First-principles data

Formula, Space group, System, Functional, DOS near E_F (about ±0.2 eV) [states/eV per atom]
V2Pd, P4/nmm, 6 GPa, LDA, 0.829